First-principles data

Ta2AgAl3 (P63/mmc) by SevenNet-0 (machine-learned potential) -> bulk modulus 138 GPa
V7Sn (I4/mmm) by MACE-MPA-0 (machine-learned potential) -> bulk modulus 163 GPa
Cs2OsO4 (I-42m) by DFT-r2SCAN -> bulk modulus 15 GPa
Ir4Ni5 (I4/mmm) by PET-OMat-S (machine-learned potential) -> bulk modulus 255 GPa
CaMgLaAg (P4mm) by PET-MAD-S 1.6 (machine-learned potential) -> bulk modulus 34 GPa
Ni2AuSn2 (P3m1) by SevenNet-0 (machine-learned potential) -> bulk modulus 119 GPa
ZrMo2SiC4 (P3m1) by DFT-PBEsol -> bulk modulus 204 GPa
HfMoN (P4/nmm) by MACE-MPA-0 (machine-learned potential) -> bulk modulus 300 GPa
Cs3KS2 (P-4m2) by DFT-PBEsol -> bulk modulus 16 GPa
Cs2PdAuO4 (Amm2) by SevenNet-l3i5 (machine-learned potential) -> bulk modulus 28 GPa
BaSr3Zn3F14 (P31m) by SevenNet-0+D3(BJ) (machine-learned potential) -> bulk modulus 68 GPa
Ca2Y4AlGaO2 (I4/mmm) by DFT-PBEsol -> bulk modulus 80 GPa
In3GaAs4 (Pm-3m) by DFT-PBEsol -> bulk modulus 74 GPa
Nb4GaC2P (P-6m2) by PET-OMAD-S (machine-learned potential) -> bulk modulus 185 GPa
Li2InGaS4 (I-4) by DFT-r2SCAN -> bulk modulus 44 GPa
Ta2MoPd (P4/mmm) by PET-OMat-S (machine-learned potential) -> bulk modulus 205 GPa
RhCu5Al6 (Cmmm) by DFT-PBEsol -> bulk modulus 146 GPa
Pd10Au2InBi3 (Pmmm) by PET-OMAD-S (machine-learned potential) -> bulk modulus 142 GPa
Ba2SH2 (P-3m1) by PET-OMAD-S (machine-learned potential) -> bulk modulus 36 GPa
Ag2GeTe3 (Cc) by SevenNet-0 (machine-learned potential) -> bulk modulus 36 GPa
TiAg8 (I4/mmm) by EAM (force field) -> bulk modulus 95 GPa
Ag3AuAl4O8 (Imm2) by SevenNet-l3i5 (machine-learned potential) -> bulk modulus 157 GPa
VMn2Co (Fm-3m) by DFT-PBEsol (remark: doubtful) -> bulk modulus 194 GPa
Ba2Zr3O8 (C2/m) by DFT-r2SCAN -> bulk modulus 109 GPa